First-principles data

A neutral Sc-on-Au antisite (8-fold site) in Au4RhSc5 (P4/mmm) (40-site supercell, all Δμ = 0 relative to the elemental phases) was studied in DFT-r2SCAN, where its ΔEf equals 1.93 eV.
A neutral missing Cd atom in ordered Cs2Cd0.5Zn0.5Pb (C2/m) (32-site supercell, all Δμ = 0 relative to the elemental phases) was studied in DFT-HSE06, where its ΔEf equals 1.16 eV.
Within PET-MAD-S 1.6 (machine-learned potential), a neutral missing S atom (site 2 of 3) in ordered Cd0.125Hg0.875S0.375Te0.625 (P1) (32-site supercell, all Δμ = 0 relative to the elemental phases) is found to have a ΔEf of 1.11 eV.
A neutral C interstitial in YPt2Ge2 (P4/nmm) (30-atom cell, from the pure elements) was studied in DFT-r2SCAN (remark: doubtful: it includes the strain energy of another functional's geometry), where its ΔEf equals 2.64 eV.
Within SevenNet-0 (machine-learned potential), a neutral missing La atom in AgGaLa4 (P4/mcc) (24-site supercell, all Δμ = 0 relative to the elemental phases) (remark: doubtful: it relaxed to a cell whose proportions differ from the given one's by over 8%) is found to have a ΔEf of 1.01 eV.
A neutral Ir-on-Al antisite in ordered IrGa0.75Al0.25 (P4/mmm) (32-site supercell, all Δμ = 0 relative to the elemental phases) was studied in MACE-MPA-0 (machine-learned potential), where its ΔEf equals 3.43 eV.
Within DFT-HSE06, a neutral missing O atom (next to 1 Ta) in Ba3NaO9Ta2 (P-3m1) (45-site supercell, all Δμ = 0 relative to the elemental phases) (remark: doubtful: it includes the strain energy of another functional's geometry) is found to have a ΔEf of -2.68 eV.
A neutral missing Ga atom in CuGa2LaZn (I-4m2) (25-site supercell, all Δμ = 0 relative to the elemental phases) was studied in BEEF-vdW (remark: doubtful: it includes the strain energy of another functional's geometry), where its ΔEf equals 1.52 eV.
A neutral Pt vacancy in PtAuBi6 (C2/m) (32-atom cell, from the pure elements) was studied in PET-OMAD-S (machine-learned potential), where its ΔEf equals 0.95 eV.
Within r2SCAN+rVV10, a neutral S vacancy (next to 2 Cd and 4 Pb) in PbCdSTe (Pmm2) (32-atom cell, from the pure elements) is found to have a ΔEf of 2.24 eV.
Within r2SCAN+SOC, a neutral Ge-on-Si antisite in ordered Zr2Ge0.5Si0.5 (P4/mcc) (24-site supercell, all Δμ = 0 relative to the elemental phases) (remark: doubtful: it includes the strain energy of another functional's geometry) is found to have a ΔEf of 0.08 eV.
Within DFT-r2SCAN, a neutral missing Zn atom (next to 10 Zn) in PdZn11Zr (P-1) (26-site supercell, all Δμ = 0 relative to the elemental phases) is found to have a ΔEf of 0.78 eV.
A neutral K-on-Zr antisite in K2PbSe4Zr (P2/m) (32-site supercell, all Δμ = 0 relative to the elemental phases) was studied in DFT-r2SCAN, where its ΔEf equals 3.61 eV.
Within DFT-r2SCAN, a neutral Mg-on-Al antisite in Mg4Pt5Al (P4/mmm) (40-atom cell, from the pure elements) is found to have a ΔEf of 0.33 eV.
A neutral Li-on-Cd antisite (site 3 of 3) in Cd3LiO4Rb (Cm) (27-site supercell, all Δμ = 0 relative to the elemental phases) was studied in TM (remark: doubtful: it includes the strain energy of another functional's geometry), where its ΔEf equals -0.06 eV.
Within vdW-DF-cx, a neutral Cs vacancy in CsKCd2P2 (P-3m1) (24-atom cell, from the pure elements) (remark: doubtful: it includes the strain energy of another functional's geometry) is found to have a ΔEf of 2.63 eV.
A neutral missing Zn atom (site 2 of 3) in MgO6Zn5 (P2) (24-site supercell, all Δμ = 0 relative to the elemental phases) was studied in DFT-PBEsol (remark: doubtful: it relaxed to a cell whose proportions differ from the given one's by over 8%), where its ΔEf equals 5.61 eV.
A neutral Pb vacancy (site 1 of 3) in Pb4S3Te (Amm2) (32-atom cell, from the pure elements) was studied in PET-OMat-S (machine-learned potential), where its ΔEf equals 1.68 eV.
A neutral missing Y atom (next to 3 P and 2 Se) in P4Se3Y8 (C2/m) (30-site supercell, all Δμ = 0 relative to the elemental phases) was studied in MACE-MPA-0 (machine-learned potential), where its ΔEf equals 2.76 eV.
A neutral H interstitial in Pt7Cu5 (Pmm2) (36-atom cell, Cu-rich) was studied in optB86b-vdW (remark: doubtful: it includes the strain energy of another functional's geometry), where its ΔEf equals 0.40 eV.
A neutral missing Y atom in AlY2Zn (Fm-3m) (32-site supercell, all Δμ = 0 relative to the elemental phases) was studied in SG4 (remark: doubtful: it includes the strain energy of another functional's geometry), where its ΔEf equals 2.77 eV.
Within DFT-PBEsol, a neutral Zn-on-Hg antisite (next to 3 Se and 1 Te) in ordered Hg0.5Zn0.5Se0.5Te0.5 (R3m) (32-site supercell, all Δμ = 0 relative to the elemental phases) is found to have a ΔEf of -0.66 eV.
Within DFT-r2SCAN, a neutral Pb-on-Po antisite in PbPo (Fm-3m) (32-atom cell, Po-rich) (remark: doubtful) is found to have a ΔEf of 2.46 eV.
Within SevenNet-l3i5 (machine-learned potential), a neutral P-on-Zn antisite (site 1 of 2) in ordered ZnSi0.5Ge0.5P2 (I-4) (40-site supercell, all Δμ = 0 relative to the elemental phases) is found to have a ΔEf of 2.15 eV.
Within r2SCAN+D3(BJ)-ATM, a neutral Cu-on-Ta antisite (8-fold site) in CuRu4Ta3 (Pmmm) (32-site supercell, all Δμ = 0 relative to the elemental phases) (remark: doubtful: it includes the strain energy of another functional's geometry) is found to have a ΔEf of 1.08 eV.
Within DFT-HSE06, a neutral Pb vacancy (site 3 of 4) in Pb4Cd3SnSe8 (Pm) (32-atom cell, from the pure elements) (remark: doubtful: it includes the strain energy of another functional's geometry) is found to have a ΔEf of 2.10 eV.
Within DFT-HSE06, a neutral missing Sr atom in CuGa4Ir3Sr2 (P-4m2) (30-site supercell, all Δμ = 0 relative to the elemental phases) (remark: doubtful: it includes the strain energy of another functional's geometry) is found to have a ΔEf of 3.48 eV.
A neutral missing Ti atom (site 1 of 3) in Co6ScTi5 (Immm) (24-site supercell, all Δμ = 0 relative to the elemental phases) was studied in DFT-PBEsol, where its ΔEf equals 1.80 eV.
A neutral missing Te atom (site 5 of 9) in Bi5SbTe9 (P3m1) (45-site supercell, all Δμ = 0 relative to the elemental phases) was studied in rVV10, where its ΔEf equals 1.81 eV.
A neutral native Cd interstitial in Cd6S5Se (P2/m) (48-site supercell, all Δμ = 0 relative to the elemental phases) was studied in DFT-PBEsol, where its ΔEf equals 1.29 eV.
A neutral missing Ag atom in AgIrRu6 (P4/mmm) (32-site supercell, all Δμ = 0 relative to the elemental phases) was studied in DFT-HSE06 (remark: doubtful: it includes the strain energy of another functional's geometry), where its ΔEf equals 1.56 eV.
A neutral missing Sb atom (next to 1 Hf, 2 Mo and 3 Sb) in HfMoSb4 (Cm) (48-site supercell, all Δμ = 0 relative to the elemental phases) was studied in DFT-r2SCAN, where its ΔEf equals 1.97 eV.